silicon interstitial close to the SiO₂/Si₃N₄ interface, 1.8 Å into the amorphous SiO2 from interface 1, bonded to 1 N + 2 O + 1 Si at charge +2, bonded to 2 O + 2 Si at charge 0
functional: r²SCAN
remark: one site in one model; shallow levels aren't counted; includes a wider rearrangement of the stack; the defect moves or rebonds away from this site
equilibrium trap charge state with EF at Ev of a-Si₃N₄: 2 e
charge state of lowest formation energy at the conduction band minimum of amorphous Si₃N₄: 0.00 e